First-principles data

r²SCAN+rVV10 run on free-standing (101) slab of polar orthorhombic (Pca21) ZrO2 with 10 cation layers, polar axis c, bare, faces named by its polarization as cut (remark: not checked against measurements; the film left that phase as it relaxed, and what it became depends on the search) finished: layer-resolved ECoN, cation layer 1 from the positive (P+) polar surface = 5.2, layer-resolved ECoN, cation layer 2 from the positive (P+) polar surface = 6.6, layer-resolved ECoN, cation layer 3 from the positive (P+) polar surface = 6.8, layer-resolved ECoN, cation layer 4 from the positive (P+) polar surface = 6.8, layer-resolved ECoN, cation layer 5 from the positive (P+) polar surface = 6.8, layer-resolved ECoN, cation layer 6 from the positive (P+) polar surface = 6.8
PBE0-D3(BJ)//ωB97X-D3(BJ) run on gas-phase dissociation GeH3(NHMe) → GeH3 + NHMe (remark: not checked against measurements) finished: BDE at 0 K = 3.13 eV
BEEF-vdW on rescaled rev-vdW-DF2 geometries run on Al/Ru-terminated (110) face of RuAl with one nitrogen atom substituted at a top-layer aluminum site, N relaxes off the site (remark: the same calculation in rev-vdW-DF2 missed its lab check on pure metals; metastable, as the impurity lies lower away from the site) finished: substitution energy E_sub with NH3 gas minus 3/2 H2 as the N reservoir and solid Al as the Al reservoir = 3.26 eV, segregation energy E_seg with respect to the same type of site at a depth of 4.2 Å (negative if this site is favoured) = -1.47 eV
ωB97M-V/C-PCM//B3LYP-D4 run on the aqueous oxidation of the Ge-Ge bond of Ge(GeH3)(OH)2-GeH3 (a cluster model of germanium) by peracetic acid with HF, 3 further explicit waters, etchant at 1 mol/L, its parts already together, multistep oxidation (remark: this method missed its lab check; probably too high, as this functional overestimates saddles with a long O-O bond) finished: Gibbs energy of the second transition state relative to the separated reactants (2 Ge-O bonds form, Ge-Ge breaks and O-O breaks, 25 °C) = 93.8 kJ/mol
DFT (r2SCAN) run on low-density amorphous InGaZnO4 (5.53 g/cm³), O atom (bonded to 1 In and 3 Zn; 2.91 Å from the defect) at interstitial H (charge -1; as H on metal; nearest metals Zn at 1.7 Å, Ga at 1.8 Å, Zn at 2.2 Å, Ga at 2.9 Å and Ga at 3.1 Å) (remark: not checked against measurements; a learned potential made the glass; usually not the lowest form at this charge; without the cell's charged background, about 0.2 eV higher per unit of positive charge; with the core hole its sign may differ) finished: O 1s XPS binding energy shift (initial-state approximation) referenced to the mean of all O sites in the defect-free film = -0.07 eV, O 1s binding energy shift without final-state effects, relative to the same atom in the absence of the defect = -0.13 eV
HSE06 on r²SCAN geometries run on amorphous In-Ga-Zn oxide (In:Ga:Zn = 5:1:3), In atom (bonded to 6 O at 2.05 to 2.46 Å), defect-free, quenched sample 4 (remark: such values missed their lab check, which had only other elements; a learned potential made the glass) finished: indium-115 quadrupolar coupling C_Q = 172 MHz
hybrid DFT (HSE06) run on silicon (Si), nearest-neighbor Al_Si–Au_Si pair, charge +1, spin 1/2, about Cs symmetry, nucleus: Au with 3 Si at 2.42 to 2.45 Å and 1 Al at 2.56 Å, part of the defect, 2.42 Å from the atom with the most spin (remark: transition-metal guests' couplings missed their lab check) finished: A_iso(¹⁹⁷Au) = -43.0 MHz, axial hyperfine constant b of the ¹⁹⁷Au nucleus (where A∥ = a + 2b) = 16.3 MHz
DFT (r2SCAN) run on tetragonal (P42/nmc) Hf0.5Zr0.5O2 doped with 6.25 at.% Ce (cation basis), clamped to the polar phase's (111) plane at -2% biaxial strain, in its own lowest orientation, one quasi-random Hf15Zr15Ce2O64 cell (remark: not checked against measurements; the tetragonal cell is distorted, and is tetragonal only on average) finished: shortest axis of the pseudocubic unit cell = 5.146 Å, intermediate axis length of the pseudocubic unit cell = 5.154 Å, max(apc, bpc, cpc) = 5.321 Å
rev-vdW-DF2//r²SCAN+rVV10 run on bare GaAs(001)-β2(2×4), reaction GaCH3(g) → GaCH3* (adsorption of a growth species), 2.55 nm² cell (remark: not checked against measurements; includes a rearrangement of the surface) finished: ΔE_ads (negative when energetically favorable) = -2.18 eV
rev-vdW-DF2 run on N absorbed interstitially just under the Si-terminated NiSi2(111) surface, 2.0 N atoms/nm², most stable site up to 2.58 Å deep (remark: this method missed its lab check on pure metals; a whole plane shifted sideways, so it may depend on the slab's size) finished: absorption energy of N relative to NH3(g) − 3/2 H2(g) (negative = exothermic) = 1.79 eV, energy difference ΔE with respect to N at the surface adsorption site = 0.38 eV
DFT (r2SCAN) run on dimolybdenum nitride (Mo2N) in I4_1/amd, migration of the manganese interstitial finished: Bader charge on Mn at the saddle point = 0.26 e, magnetic moment of Mn at the transition state = 1.55 μ_B, transition-state relaxation volume = 15.1 Å3, shortest Mn-N interatomic distance at the saddle point = 2.04 Å, shortest Mn-Mo interatomic distance at the saddle point = 2.13 Å
DFT-PBEsol run on Pt6 cluster on defective freestanding 1L-MoS2, with 1 of every 16 top-face S atoms missing, unreacted with the surface (remark: the same calculation in r2SCAN+rVV10 missed its lab check; the flat form isn't level) finished: energy of the heaped or upright form less the flat-lying form = -2.01 eV